DFT results

HSE gives GeSi2 [P-3m1] (under biaxial strain of +2.4% in the (0001) plane, other dimensions fixed) a calculated band gap of 0.8 eV. r²SCAN gives GeSiO4 [P-421m] (+0.8% biaxial strain in the (001) plane) a calculated band gap of 3.8 eV. mBEEF gives Fe5Al2 [R-3m] a calculated band gap of 0.0 eV. GW (G0W0 from r²SCAN) predicts that Ag7Zr6F31 [R-3] (+1% [11-20] uniaxial strain, lateral dimensions fixed) has a calculated band gap of 5.9 eV. HSE06+D3(BJ) gives C8H4I2O2 [C2/c] (at the lattice parameters of C8H4Br2O2) a calculated band gap of 4.4 eV. GGA-PBEsol predicts that YCuW2O8 [P-1] has a calculated band gap of 1.2 eV. r²SCAN+rVV10 gives Ti2Co4AgIr [P4/mmm] a calculated band gap of 0.0 eV. HSE gives CsGaO2 [Fd-3m] a calculated band gap of 4.9 eV.